Task: estimate the MACE-MPA-0 (machine-learned potential) result for orthorhombic Sc₃Hf₂AlRh₆ in #71 (-3.6% equibiaxial strain in (010)).
Answer: lowest optical phonon at the zone centre (negative if imaginary) 66.85 cm⁻¹

Task: estimate the r²SCAN+rVV10 result for Ta2W2Nb in I4mm.
Answer: density of states within about 0.2 eV of the Fermi level 0.849 states/eV per atom

Q: What does PET-OMAD-S (machine-learned potential) give for orthorhombic HfNbWAl₉ in #42?
A: The bulk modulus is 121 GPa.

Q: What does HSE06 give for hexagonal NaICl₂ in #194?
A: The density is 2.766 g/cm³, the mean distance to the nearest neighbour is 2.639 Å, the lattice constant a is 4.443 Å, the lattice constant c is 15.51 Å and the mean distance from the Na site to its 6 nearest neighbours is 2.885 Å.

Q: What does LDA give for Ga4BP5 in I-4m2 (remark: doubtful: it includes the strain energy of another functional's geometry)?
A: The energy of formation is -0.3 eV per atom.

Task: estimate the r2SCAN result for KGaTe2 in I4/mcm.
Answer: energy of formation -0.8 eV per atom

Task: estimate the r2SCAN result for cubic HfRuRhGa in #216 (+3% equibiaxial strain in (001)).
Answer: density of states within about 0.2 eV of the Fermi level 0.124 states/eV per atom, energy relative to the unstrained cell 31.39 meV/atom and mean in-plane stress, positive in tension 10.73 GPa

Task: estimate the HSE06 result for trigonal NaInTiF₆ in #149.
Answer: energy of formation -3.1 eV per atom

Task: estimate the WC result for tetragonal TiRu₂Pt₂Al₃ in #99.
Answer: calculated band gap 0.0 eV

Q: What does PBEsol give for SnGeS4 in P21?
A: The volume is 26 Å³ per atom.

Q: What does LDA give for monoclinic GaCl₂I in #12 (at p = 1.5 GPa)?
A: The volume is 28 Å³ per atom.

Q: What does r²SCAN+D3(BJ)-ATM give for monoclinic Zn₅HgO₆ in #12 (remark: doubtful: the gap is so narrow that the bands may be inverted)?
A: The hole mass (harmonic mean over directions) is 0.995 m_e.

Task: estimate the PET-OMAD-S (machine-learned potential) result for hexagonal Al₂InP₃ in #182 (-2.4% equibiaxial strain in (101̄0)).
Answer: energy relative to the unstrained cell 9.412 meV/atom and mean in-plane stress, positive in tension -3.627 GPa

When CaF2 (Fm-3m) is measured, the electronic permittivity is 2.06 (fluorite, above 10^12 Hz) and the refractive index is 1.44 (fluorite, at 589 nm, colorless). When CaF2 (Fm-3m) is measured, the size of the birefringence is 0.0025 (evaporated film, from columnar microstructure, optic axis normal to film).
Task: estimate the r2SCAN result for CaF2 in Fm-3m.
Answer: lowest optical phonon at the zone centre (negative if imaginary) 262.1 cm⁻¹, mean electronic relative permittivity 2.192, long-wavelength refractive index (mean over directions) 1.480 and birefringence (extraordinary less ordinary index) 0.000

Task: estimate the SOGGA11 result for tetragonal BaSiN₂ in #122 (+1.6% equibiaxial strain in (110)).
Answer: energy relative to the unstrained cell 2.846 meV/atom and mean in-plane stress, positive in tension 2.150 GPa

Task: estimate the r²SCAN+D3(BJ) result for trigonal HfV₂S₄Se₂ in #164.
Answer: lowest optical phonon at the zone centre (negative if imaginary) 24.19 cm⁻¹